## Co (P63/mmc), free-standing 0.79 nm thick (0001) film, 4 atomic layers, with 9.6 H atoms/nm² adsorbed in an ordered layer on the top face
DFT-PBEsol results
z(H) − z(highest film atom): 0.94 Å
shortest H(ads)–Co interatomic distance: 1.69 Å